Calculated properties

Within DFT (r2SCAN), monoclinic Hg$_2$Rb$_4$O in C2/m is found to have a volume of 38.6 Å³/atom. Within r2SCAN+rVV10, Sr4N2AtBr in R-3m is found to have a volume of 25.9 Å³/atom.